Ag3TaTe4 (I-42m); r²SCAN; E_f: -0.15 eV atom⁻¹
N5Ti4V (P63/mmc); r²SCAN; crystallographic density Dx: 5.56 g/cm3; E_compound − E_competing phases: 54 meV per atom; atomisation energy per atom: 6.51 eV atom⁻¹; D(EF): 0.36 per eV per atom
ZrGe2O6 (P-31m); r²SCAN; total magnetic moment per atom: 0.00 μ_B/atom
V3O7 (I4/mmm); r²SCAN; bulk modulus: 172 GPa